First-principles data

When Ba6CoNi2Ge3 in Cm is calculated with HSEsol (remark: doubtful), the volume is 36 Å³ per atom.
We ran r2SCAN+rVV10 on Cu3Au-type Ni3In (+2.4% axial strain in the [001] direction) and found that its density of states within about 0.2 eV of the Fermi level is 0.696 states/eV per atom, its mean Fermi velocity is 2.901 10⁵ m/s, its spin polarisation near the Fermi level is -63.56 % and its largest spin moment on one atom is 0.370 μB.
When CaYSeS in R3m is calculated with BLYP, the volume is 25 Å³ per atom.
We ran SevenNet-0 (machine-learned potential) on PtGaSi in P4/nmm (remark: doubtful: it relaxed to a cell whose proportions differ from the given one's by over 8%) and found that its elastic constant C44 is 26.13 GPa, its Poisson's ratio (Hill average) is 0.422, its longitudinal speed of sound in a polycrystal is 4.112 km/s, its transverse speed of sound in a polycrystal is 1.512 km/s and its elastic Debye temperature is 198.8 K.
We ran HSE06 on Al2S2Se in Imm2 (same cell size and shape as Ga2S2Se) and found that its theoretical band gap is 2.2 eV.
We ran PBEsol on SrMgS2O8 in P-3m1 and found that its lowest optical phonon at the zone centre (negative if imaginary) is -59.42 cm⁻¹, its mean electronic relative permittivity is 2.566, its long-wavelength refractive index (mean over directions) is 1.602 and its birefringence (extraordinary less ordinary index) is -0.032.
When HfMnAu4 in P4/mmm (at 16 GPa) is calculated with MS-B86bl, the density of states within about 0.2 eV of the Fermi level is 0.371 states/eV per atom, the spin polarisation near the Fermi level is 18.68 % and the largest spin moment on one atom is 3.998 μB.
When PtNiGeSi in Pmm2 (at p = 2.5 GPa) is calculated with SOGGA, the volume is 13 Å³ per atom.
We ran r2SCAN+D3(BJ) on CaN2Cl2 in C2/m (remark: doubtful) and found that its hole mass (harmonic mean over directions) is 4.641 m_e.
We ran PBEsol+D3 on CsKPbF6 in P3m1 (-3% biaxial strain parallel to (0001)) and found that its energy relative to the unstrained cell is 5.752 meV/atom and its mean in-plane stress, positive in tension is -1.564 GPa.
When ZrTiMo2Si2 in P4mm is calculated with PET-MAD-S 1.6 (machine-learned potential), the formation energy is -0.6 eV per atom.
We ran optPBE-vdW on K2PtAs2 in Cmcm (remark: without LO-TO splitting) and found that its highest zone-center phonon frequency is 266 cm⁻¹.